DFT results

r2SCAN+rVV10 gives the band of the antisymmetric Si-H stretch of SiH3 bonded to Si (2 modes per cell) at the reacting site after the step SiH4(g) → SiH3* + H* (at the two atoms of one dimer (bare Si and bare Si)) on bare silicon (001) surface with a 2×1 reconstruction (2.4 nm² cell) (remark: the product may have lower forms) a bond length averaged over the stretching bonds of 1.485 Å and a Cartesian IFC between the bonded atoms in the bond direction of 16.7 eV/Å². PBEsol predicts that the band of the O-H stretch of weakly hydrogen-bonded OH bonded to Si (the lower in wavenumber of 2 such; one mode per cell) at the reacting site after the step Hf-O-H* + HfCl4 → Hf-O-HfCl3* + HCl (earlier: HfCl4 binds at O-H and loses Cl as HCl, then H2O replaces the grafted group's Cl with OH, releasing HCl (three times)) on α-cristobalite SiO2(101) surface with 4.9 single silanol groups per nm² (1.6 nm² cell) (remark: the product may have lower forms) has a bond length averaged over the stretching bonds of 0.988 Å.